{"formula": "Al2PAs", "sg": "Pmn21", "xc": "LDA", "cell volume per atom [A^3/atom]": 21.1}